hybrid DFT (HSE06) predicts that NaTeO3F [#14] has a calculated least direct gap of 4.20 eV and a calculated band gap with spin-orbit coupling of 4.20 eV.
r²SCAN+U+rVV10 gives TcMoCsO7 [#28] a density of 3.81 g/cm³ and an energy above competing phases of 91 meV/atom.